DFT results

Formula & Space group & System & Method & Remark & b-axis κ$_L$ at 600 K (r2SCAN+U, phonon BTE, one element's mass altered) [W m-1 K-1] & r²SCAN+U Boltzmann transport lattice thermal conductivity κ$_{lat}$ along c at 600 K with one element assigned a different mass [W m-1 K-1] \\
\hline
AlCrO3 & R3c & temperature: 600, mass of: Al, mass: 52.0 & Boltzmann equation in r²SCAN+U, with Al's mass set to 52 & without scattering by spins & 12.36 & 13.54 \\